Task: estimate the r2SCAN+rVV10 result for dimethylbis(methylcyclopentadienyl)hafnium adsorbed on hydroxylated monoclinic ZrO2(-111), with 4.5 bridging OH per nm² (1.33 nm² cell) (remark: not checked against measurements).
Answer: adsorption energy for molecular (undissociated) adsorption, negative if favourable -1.12 eV

Q: What does rev-vdW-DF2//r2SCAN+rVV10 give for SiH3(NSi2H6) adsorbed on a full inhibitor layer of aniline (bound by aniline → C6H6N* + ½ H2; 2.0 per nm²), less one molecule per cell, on W(110) (clean surface) (1.48 nm² supercell) (remark: not checked against measurements)?
A: The adsorption energy for molecular (undissociated) adsorption, negative if favourable is -5.47 eV.

Task: estimate the rev-vdW-DF2//r2SCAN+rVV10 result for Mo(C6H6)2 adsorbed on a full inhibitor layer of (dimethylamino)trimethylsilane (bound by SiMe3(NMe2) + H* → SiC3H9* + C2H7N; 2.8 per nm²) on amorphous SiO2 with 4.1 OH per nm² (1.45 nm² cell) (remark: not checked against measurements; a structure isn't fully relaxed; one patch of a glass that a learned potential made; the slab has a lower form).
Answer: adsorption energy for molecular (undissociated) adsorption, negative if favourable -0.52 eV

Task: estimate the r2SCAN+rVV10 result for imidazole adsorbed on bare TiN(100) (1.16 nm² cell) (remark: not checked against measurements; its electronic state is in doubt).
Answer: adsorption energy for molecular (undissociated) adsorption, negative if favourable -1.14 eV

Task: estimate the rev-vdW-DF2//r2SCAN+rVV10 result for tetrakis(dimethylamido)hafnium adsorbed on a full inhibitor layer of (dimethylamino)trimethylsilane (bound by SiMe3(NMe2) → SiC5H14N* + ½ H2; 1.9 per nm²) on Ru(0001) (clean surface) (1.57 nm² supercell) (remark: not checked against measurements).
Answer: adsorption energy for molecular (undissociated) adsorption, negative if favourable -0.58 eV

Task: estimate the HSE06-D3(BJ)//r2SCAN+rVV10 result for HfCl4 adsorbed on a full inhibitor layer of butanethiol (bound by BuSH + OH* → C4H9S* + H2O; 4.1 per nm²), less one molecule per cell, on amorphous MoO3 with an OH density of 4.1 nm⁻², as a model of native Mo oxide (1.46 nm² supercell) (remark: not checked against measurements; one patch of a glass that a learned potential made).
Answer: adsorption energy for molecular (undissociated) adsorption, negative if favourable -1.32 eV

Task: estimate the optB88-vdW//r2SCAN+rVV10 result for H2O adsorbed on a full inhibitor layer of butanal (bound by butanal → C4H7O* + ½ H2; 5.9 per nm²) on Mo(110) (clean surface) (1.54 nm² supercell) (remark: r2SCAN+rVV10 missed its lab check on layers' densities and losses; the reference surface relaxed to a lower form).
Answer: adsorption energy for molecular (undissociated) adsorption, negative if favourable -0.14 eV

Task: estimate the r2SCAN+rVV10 result for (cyclopentadienyl)tris(dimethylamido)hafnium adsorbed on a full inhibitor layer of 1-hexyne (bound by BuCCH → C6H9* + ½ H2; 6.1 per nm²) on Cu(111) (clean surface) (1.48 nm² supercell) (remark: not checked against measurements).
Answer: adsorption energy for molecular (undissociated) adsorption, negative if favourable -0.48 eV

Task: estimate the rev-vdW-DF2//r2SCAN+rVV10 result for bis(ethylcyclopentadienyl)ruthenium adsorbed on a full inhibitor layer of benzoic acid (bound by PhCOOH + NH2* → C7H5O2* + NH3; 4.3 per nm²) on amorphous Si3N4 with 4.3 NH2 and 4.3 NH per nm² (1.16 nm² cell) (remark: not checked against measurements; one patch of a glass that a learned potential made; the slab has a lower form).
Answer: adsorption energy for molecular (undissociated) adsorption, negative if favourable -0.64 eV

Task: estimate the HSE06-D3(BJ)//r2SCAN+rVV10 result for bis(acetylacetonato)dicarbonylruthenium adsorbed on native oxide of tungsten, modeled as amorphous WO3 with 4.1 OH per nm² (1.46 nm² supercell) (remark: not checked against measurements; one patch of a glass that a learned potential made).
Answer: adsorption energy for molecular (undissociated) adsorption, negative if favourable -1.25 eV

Q: What does rev-vdW-DF2//r2SCAN+rVV10 give for Mo(CO)6 adsorbed on a full inhibitor layer of methanethiol (bound by MeSH + OH* → CH3S* + H2O; 4.5 per nm²), less one molecule per cell, on a-Al2O3 slab with 7.2 surface OH per nm² (1.11 nm² supercell) (remark: not checked against measurements; includes a rearrangement of the surface; one patch of a glass that a learned potential made; the slab has a lower form)?
A: The adsorption energy for molecular (undissociated) adsorption, negative if favourable is -0.55 eV.

Q: What does ωB97M-V//r2SCAN+rVV10 give for FC6H4NH2 adsorbed on amorphous HfO2 with 6.7 OH per nm² (1.19 nm² cell) (remark: not checked against measurements; one patch of a glass that a learned potential made)?
A: The adsorption energy for molecular (undissociated) adsorption, negative if favourable is -1.51 eV.